Crystal & Case & Method & Remark & Quadrupole coupling C_Q of ⁷¹Ga [MHz] \\
\hline
amorphous InGaZnO$_4$ with a low mass density of 5.53 g cm⁻³ & Ga atom (bonded to 4 O; 3.87 Å from the defect) at an O vacancy (charge +2; the missing O was bonded to 3 Ga and 1 Zn; nearest metals Ga at 2.1 Å, Zn at 2.3 Å, Ga at 2.4 Å, Ga at 2.4 Å and Ga at 3.1 Å) & LAK on r2SCAN geometries & such values missed their lab check; a learned potential made the glass & 21.4 \\